| Crystal | Space group | System | Method | Computed band gap [eV] |
|---|---|---|---|---|
| Na7Gd3O6(O2)2 | P-3m1 | - | r2SCAN | 2.71 |
| PbMn2O6 | P-31m | - | r2SCAN+U | 0.78 |
| NaGeO(PO4) | Pna2_1 | - | DD-r2SCANH with spin-orbit coupling | 8.15 |
| Sr2LuSbO6 | P21/c | - | DD-r2SCANH with spin-orbit coupling | 6.87 |
| Ca2BeP2 | Ibam | start: r²SCAN | GW (G0W0 from r2SCAN) | 1.90 |
| lithium cobalt dioxide | P-1 | - | HSE06 | 2.04 |
| LiYTiO4 | Pbcm | - | HSE06 | 4.00 |
| Rb2ZrAs2 | Ibam | - | HSE06 | 1.21 |
| TiFe2NiSi3 | C2/m | - | r2SCAN | 0.00 |
| Tl2CoI4 | P2_1/m | - | r2SCAN+U+rVV10 | 2.22 |
| LiSrAlAs2 | P2/m | - | r2SCAN | 0.93 |
| CaHfO2(OH)2 | Fdd2 | - | r2SCAN+rVV10 | 5.46 |